First-principles data

Task: estimate the the study of doping limits (r2SCAN+rVV10, against HSE06's band edges) result for CsSm5Te8 in C2/m, monoclinic.
Answer: n-type doping limit (E_CBM − E_F) -0.67 eV and p-type doping limit relative to the valence band maximum 0.06 eV

Q: What does the study of doping limits (r2SCAN, against HSE06's band edges) give for BiScSe3 in P21/m?
A: The n-type doping limit (E_CBM − E_F) is 0.26 eV and the p-type doping limit relative to the valence band maximum is 0.12 eV.

Task: estimate the the study of doping limits (r2SCAN, against HSE06's band edges) result for thulium disilicate in C2/m, monoclinic.
Answer: n-type doping limit (E_CBM − E_F) 0.76 eV and p-type doping limit relative to the valence band maximum 1.46 eV

Q: What does the study of doping limits (r2SCAN, against HSE06's band edges) give for ZnBeGe2N4 in I-4, tetragonal?
A: The n-type doping limit (E_CBM − E_F) is 0.71 eV, the p-type doping limit relative to the valence band maximum is 1.41 eV and the doping limit (lesser of n-type and p-type) is 0.71 eV.

Q: What does the study of doping limits (r2SCAN, against HSE06's band edges) give for KSi2N3 in Cmc2_1, orthorhombic?
A: The n-type doping limit (E_CBM − E_F) is 2.07 eV and the p-type doping limit relative to the valence band maximum is -0.29 eV.

Q: What does the study of doping limits (r2SCAN, against HSE06's band edges) give for ZrNbO4F in P222_1, orthorhombic?
A: The n-type doping limit (E_CBM − E_F) is 1.30 eV and the p-type doping limit relative to the valence band maximum is 2.33 eV.

Q: What does the study of doping limits (r2SCAN, against HSE06's band edges) give for SrPb3S4 in R-3m, rhombohedral?
A: The n-type doping limit (E_CBM − E_F) is 0.214 eV and the p-type doping limit relative to the valence band maximum is -0.18 eV.

Q: What does the study of doping limits (r2SCAN+rVV10, against HSE06's band edges) give for Na3SiTe3 in P2_1/c, monoclinic?
A: The n-type doping limit (E_CBM − E_F) is 0.978 eV and the p-type doping limit relative to the valence band maximum is 0.56 eV.

Q: What does the study of doping limits (r2SCAN, against HSE06's band edges) give for MgHg2Te3 in Cc, monoclinic?
A: The n-type doping limit (E_CBM − E_F) is -0.24 eV, the p-type doping limit relative to the valence band maximum is 0.03 eV and the doping limit (lesser of n-type and p-type) is -0.24 eV.

Q: What does the study of doping limits (r2SCAN, against HSE06's band edges) give for CdAl4As4S in R3m, rhombohedral?
A: The n-type doping limit (E_CBM − E_F) is 0.56 eV, the p-type doping limit relative to the valence band maximum is 0.46 eV and the higher of the two doping limits, each measured into the gap from its band edge is 0.56 eV.

Task: estimate the the study of doping limits (r2SCAN, against HSE06's band edges) result for BaCa2Ga6O12 in P-6, hexagonal.
Answer: n-type doping limit (E_CBM − E_F) 4.45 eV and p-type doping limit relative to the valence band maximum 3.45 eV

Q: What does the study of doping limits (r2SCAN+rVV10, against HSE06's band edges) give for BaAu2S2 in I4_1/amd, tetragonal?
A: The n-type doping limit (E_CBM − E_F) is 0.528 eV and the p-type doping limit relative to the valence band maximum is 0.22 eV.

Task: estimate the the study of doping limits (r2SCAN+rVV10, against HSE06's band edges) result for BaCdS2 in Pnma, orthorhombic.
Answer: n-type doping limit (E_CBM − E_F) 0.29 eV and p-type doping limit relative to the valence band maximum 0.15 eV

Task: estimate the the study of doping limits (r2SCAN, against HSE06's band edges) result for sodium indate in R-3m, rhombohedral.
Answer: n-type doping limit (E_CBM − E_F) -0.71 eV and p-type doping limit relative to the valence band maximum 0.81 eV

Task: estimate the the study of doping limits (r2SCAN+rVV10, against HSE06's band edges) result for In2ZrSe3 in P2_1/m, monoclinic.
Answer: n-type doping limit (E_CBM − E_F) -0.11 eV and p-type doping limit relative to the valence band maximum -0.14 eV

Task: estimate the the study of doping limits (r2SCAN, against HSE06's band edges) result for CuMgInTe3 in Cm, monoclinic.
Answer: n-type doping limit (E_CBM − E_F) 0.42 eV, p-type doping limit relative to the valence band maximum 0.24 eV and higher of the two doping limits, each measured into the gap from its band edge 0.42 eV

Task: estimate the the study of doping limits (r2SCAN, against HSE06's band edges) result for Ba2Zr7O16 in R-3, rhombohedral.
Answer: n-type doping limit (E_CBM − E_F) 0.46 eV and p-type doping limit relative to the valence band maximum 1.65 eV

Task: estimate the the study of doping limits (r2SCAN, against HSE06's band edges) result for Ga4TiO8 in C2/m, monoclinic.
Answer: n-type doping limit (E_CBM − E_F) 0.25 eV, p-type doping limit relative to the valence band maximum 2.15 eV and doping limit (lesser of n-type and p-type) 0.25 eV

Task: estimate the the study of doping limits (r2SCAN, against HSE06's band edges) result for Ag2BeSiTe4 in I-4, tetragonal.
Answer: n-type doping limit (E_CBM − E_F) 0.96 eV, p-type doping limit relative to the valence band maximum -0.12 eV and doping limit (lesser of n-type and p-type) -0.12 eV

Q: What does the study of doping limits (r2SCAN, against HSE06's band edges) give for CuHg2GaTe4 in I-42m?
A: The n-type doping limit (E_CBM − E_F) is -0.048 eV and the p-type doping limit relative to the valence band maximum is 0.05 eV.

Task: estimate the the study of doping limits (r2SCAN, against HSE06's band edges) result for BeCN2 in I-4m2, tetragonal.
Answer: n-type doping limit (E_CBM − E_F) 1.47 eV, p-type doping limit relative to the valence band maximum 0.64 eV and higher of the two doping limits, each measured into the gap from its band edge 1.47 eV

Task: estimate the the study of doping limits (r2SCAN, against HSE06's band edges) result for pyrochlore-type scandium disilicate.
Answer: n-type doping limit (E_CBM − E_F) 1.05 eV, p-type doping limit relative to the valence band maximum 1.21 eV and doping limit (lesser of n-type and p-type) 1.05 eV

Q: What does the study of doping limits (r2SCAN, against HSE06's band edges) give for CuZn2GaS4 in I-4, tetragonal?
A: The n-type doping limit (E_CBM − E_F) is 0.77 eV and the p-type doping limit relative to the valence band maximum is 0.39 eV.

Task: estimate the the study of doping limits (r2SCAN, against HSE06's band edges) result for PbSb2O6-type strontium metaantimonate in P-31m, trigonal.
Answer: n-type doping limit (E_CBM − E_F) -0.84 eV and p-type doping limit relative to the valence band maximum 1.14 eV

Task: estimate the the study of doping limits (r2SCAN, against HSE06's band edges) result for 4H-germanium.
Answer: n-type doping limit (E_CBM − E_F) -0.57 eV, p-type doping limit relative to the valence band maximum -1.66 eV and doping limit (lesser of n-type and p-type) -1.66 eV

Q: What does the study of doping limits (r2SCAN, against HSE06's band edges) give for Ca4TiN4 in P-1, triclinic?
A: The n-type doping limit (E_CBM − E_F) is -0.75 eV.

Task: estimate the the study of doping limits (r2SCAN, against HSE06's band edges) result for BeB2C2 in Pmmn, orthorhombic.
Answer: n-type doping limit (E_CBM − E_F) -1.49 eV, p-type doping limit relative to the valence band maximum 0.43 eV and higher of the two doping limits, each measured into the gap from its band edge 0.43 eV

Q: What does the study of doping limits (r2SCAN+rVV10, against HSE06's band edges) give for BeAl2SiN4 in I-42m?
A: The n-type doping limit (E_CBM − E_F) is 0.19 eV, the p-type doping limit relative to the valence band maximum is 2.45 eV and the higher of the two doping limits, each measured into the gap from its band edge is 2.45 eV.

Q: What does the study of doping limits (r2SCAN, against HSE06's band edges) give for BiIn(BO3)2 in C2?
A: The n-type doping limit (E_CBM − E_F) is 0.91 eV.

Task: estimate the the study of doping limits (r2SCAN, against HSE06's band edges) result for Ag4HgGe2S7 in Cc, monoclinic.
Answer: n-type doping limit (E_CBM − E_F) 0.52 eV, p-type doping limit relative to the valence band maximum 0.48 eV and higher of the two doping limits, each measured into the gap from its band edge 0.52 eV

Q: What does the study of doping limits (r2SCAN+rVV10, against HSE06's band edges) give for ZrSiTe4 in Cmc2_1, orthorhombic?
A: The n-type doping limit (E_CBM − E_F) is -0.29 eV and the p-type doping limit relative to the valence band maximum is -0.48 eV.

Task: estimate the the study of doping limits (r2SCAN+rVV10, against HSE06's band edges) result for α-tetraselenium tetranitride.
Answer: n-type doping limit (E_CBM − E_F) 1.06 eV, p-type doping limit relative to the valence band maximum 3.00 eV and higher of the two doping limits, each measured into the gap from its band edge 3.00 eV